DFT results

Crystal, Space group, System, Method, Remark, Result
Hf2ZrNi4Si4, Immm, "uniaxially strained by +2% along [001], zero transverse strain", r2SCAN, -, density of states within about 0.4 eV of the Fermi energy 0.362 states/eV per atom; E_strain 6.332 meV atom⁻¹; uniaxial tensile stress (negative in compression) 6.836 GPa
W2Mo2NbCrC6, Cm, -, TASK, -, density of states within about 0.4 eV of the Fermi energy 0.311 states/eV per atom
Cs3NiO2, P42/mnm, -, PBEsol, -, density of states within about 0.4 eV of the Fermi energy 0.466 states/eV per atom; spin polarisation near the Fermi level -97.82 %; highest spin magnetic moment among all atomic sites 0.747 μB
La2Zn17, R-3m, -, LDA, -, density of states within about 0.4 eV of the Fermi energy 0.273 states/eV per atom
AgCu2O4, Imma, "(010)-plane biaxial strain: -1.5%, cell clamped out of plane", PBEsol, -, density of states within about 0.4 eV of the Fermi energy 0.462 states/eV per atom; E_strain 3.733 meV atom⁻¹; half-trace of the in-plane stress tensor (compression negative) -2.800 GPa
TiCr2NbO8, C222, at 3 GPa, r2SCAN, -, density of states within about 0.4 eV of the Fermi energy 0.180 states/eV per atom; spin polarisation near the Fermi level 100 %; highest spin magnetic moment among all atomic sites 2.473 μB
ZrNbMo2S8, P-6m2, -, LDA, -, density of states within about 0.4 eV of the Fermi energy 0.322 states/eV per atom
Cu6ZnO8, Fm-3m, -1.5% strain applied along the [111] axis, LDA, -, density of states within about 0.4 eV of the Fermi energy 0.471 states/eV per atom
VMoP2, P-6m2, -, v2-sregTM, -, density of states within about 0.4 eV of the Fermi energy 0.539 states/eV per atom
Sb3Ga3N5As, P3m1, +0.5% biaxial strain in the (0001) plane, r²SCAN+rVV10, -, density of states within about 0.4 eV of the Fermi energy 0.211 states/eV per atom
BaSrMg5Cd5, Pmmm, -, BEEF-vdW, -, density of states within about 0.4 eV of the Fermi energy 0.524 states/eV per atom
Pb3CGe2, P-4m2, -, HSE06, -, density of states within about 0.4 eV of the Fermi energy 0.174 states/eV per atom
Ba2CoZnN2, Pmmm, -, HSE06, -, density of states within about 0.4 eV of the Fermi energy 0.194 states/eV per atom; highest spin magnetic moment among all atomic sites 1.783 μB
Nb4WSe10, R3m, "+3% biaxial strain in the (0001) plane, other dimensions held", r²SCAN+rVV10, -, density of states within about 0.4 eV of the Fermi energy 0.608 states/eV per atom; E_strain 24.22 meV atom⁻¹; half-trace of the in-plane stress tensor (compression negative) 5.704 GPa
TiCo6Ge6, P6/mmm, -, mBEEF, -, density of states within about 0.4 eV of the Fermi energy 0.537 states/eV per atom
MnZnCu2Te4, P-42m, -, r2SCAN, not the ground state, density of states within about 0.4 eV of the Fermi energy 0.515 states/eV per atom; highest spin magnetic moment among all atomic sites 4.018 μB
CaCu4SbAs, Cmmm, at 12 GPa, PBEsol+SOC, -, density of states within about 0.4 eV of the Fermi energy 0.235 states/eV per atom
KHf2PbSe6, C2/c, -, HSE06, -, density of states within about 0.4 eV of the Fermi energy 0.101 states/eV per atom
LuAu2O4, I4_1/a, -, N12, "doubtful: the cells may be in different spin or electronic states, so their differences needn't come from the stated change", density of states within about 0.4 eV of the Fermi energy 0.550 states/eV per atom
HgScAu, P63/mmc, -, HSE06, -, density of states within about 0.4 eV of the Fermi energy 0.426 states/eV per atom; energy relative to the P-62m phase -21.71 meV atom⁻¹
G-phase MnAl12, -, -1.5% strain applied along the [111] axis, PBEsol, -, density of states within about 0.4 eV of the Fermi energy 0.296 states/eV per atom; E_strain 1.985 meV atom⁻¹; uniaxial tensile stress (negative in compression) -2.678 GPa
ordered Ti0.5Zr0.5N, C2/m, -, r2SCAN, -, density of states within about 0.4 eV of the Fermi energy 0.384 states/eV per atom
Zr6FeZn5, Immm, -, GAM, -, density of states within about 0.4 eV of the Fermi energy 0.684 states/eV per atom; spin polarisation near the Fermi level 20.97 %; highest spin magnetic moment among all atomic sites 1.730 μB
4Hc-TaSe2, P63mc, +2.25% shear strain between [11-20] and [0001], r²SCAN+D3(BJ), -, density of states within about 0.4 eV of the Fermi energy 0.635 states/eV per atom; E_strain 0.435 meV atom⁻¹; shear stress σs 0.281 GPa
TiCoPtAl, P4_222, -, MS-PBEl, -, density of states within about 0.4 eV of the Fermi energy 0.836 states/eV per atom
Ti2Co5NiAl4, I4/mmm, +0.5% strain applied along the [001] axis, HISS, "doubtful: the cells may differ in a second way, such as a distortion that only some of them made, so their differences needn't come from the stated change", density of states within about 0.4 eV of the Fermi energy 0.356 states/eV per atom; E_strain -6.161 meV atom⁻¹; uniaxial tensile stress (negative in compression) -7.092 GPa
Fe10CoPd, P-1, -, HISS, -, density of states within about 0.4 eV of the Fermi energy 0.275 states/eV per atom; spin polarisation near the Fermi level -27.21 %; highest spin magnetic moment among all atomic sites 3.175 μB
C10H6Cl2AuI4N2, P-1, -3% (001) biaxial strain, r²SCAN+rVV10, -, density of states within about 0.4 eV of the Fermi energy 0.112 states/eV per atom
YPdAu4, Cmcm, -, HISS, -, density of states within about 0.4 eV of the Fermi energy 0.253 states/eV per atom; energy relative to the R3m phase 16.23 meV atom⁻¹
Hf3PtS4Te4, R3m, at the lattice parameters of Re3PtS4Te4, HSE06, -, density of states within about 0.4 eV of the Fermi energy 0.107 states/eV per atom
ordered Sc2MnFeSi1.5Ge0.5, Pm, -1.5% (010) biaxial strain, r2SCAN, -, density of states within about 0.4 eV of the Fermi energy 0.659 states/eV per atom; spin polarisation near the Fermi level -15.27 %; highest spin magnetic moment among all atomic sites 3.467 μB; E_strain 3.809 meV atom⁻¹; half-trace of the in-plane stress tensor (compression negative) -2.665 GPa
In2B6N5P3, P3m1, -, r2SCAN, -, density of states within about 0.4 eV of the Fermi energy 0.054 states/eV per atom